First-principles data

HSE06 predicts that the (210) surface of perovskite KNiF3 [Pm-3m] (ending in NiF2 over KF, from the bulk band edges) has an electron affinity (EA) of 1.39 eV. r2SCAN+U gives a random alloy of Zn0.25Fe0.75V2O4 [I41/a] a formation energy per atom of -2.27 eV atom⁻¹. r2SCAN with HSE06 band edges gives a vacancy on the Mg sublattice in ilmenite-type magnesium metagermanate (remark: further charges may be stable) a number of unpaired electrons per defect of charge +2 of 0.00, a number of unpaired electrons per defect of charge -1 of 1 and a number of unpaired electrons per defect of charge -2 of 0.00. r2SCAN predicts that the FeNbB(112̄1) surface [P6̄2m] (FeB-terminated, with Nb beneath) has a work function φ of 4.40 eV. r2SCAN+rVV10 with HSE06 band edges gives Sm on Ag's site in AgInTeS [Cc] (remark: further charges may be stable) an emission FWHM at 300 K for hole capture in charge state 0 of 0.37 eV. r2SCAN gives a neutral vacancy on the Pd sublattice in Pd₅MgP [P4/mmm] (under Pd-rich conditions, 4i site with fractional coordinates 0, 0.5, 0.3) a formation energy of 1.40 eV. r2SCAN+rVV10 gives C24H30CdN4O10S2 [C2] an interlayer d-spacing of the bulk of 14.11 Å and a shortest distance between atoms in adjacent layers of 2.35 Å. r2SCAN gives a randomly substituted solid solution of MgₓY₁₋ₓS (x = 0.5) [Fm3̄m] a formation energy per atom of -1.89 eV atom⁻¹.